Q: What does PET-OMAD-S (machine-learned potential) give for W3MoTeSe7 [Pm, No. 6] (remark: doubtful: it includes the strain energy of another functional's geometry)?
A: The W3MoTe8–W3MoSe8 mixing energy (Pm endmembers as reference) is -5.365 meV per atom.